Simulation summary

compound, space group, functional, enthalpy of formation [eV/atom]
La2FeO2S2, C2/m, GGA-PBEsol, -2.28
GeSiO4, P2/c, MACE-MPA-0 (machine-learned potential), -2.24